{"compound": "KAg", "space_group": "Fm3̄m, #225", "method": "HSE06", "theoretical smallest direct gap [eV]": 1.60, "mass density [g/cm^3]": 2.74, "formation energy ΔEcp relative to the most competing phases [meV/atom]": 178}
{"compound": "NaCa3N", "space_group": "R3m", "method": "phonons alone in PBEsol, at 300 K", "electron mean free path at 300 K [nm]": 24.5}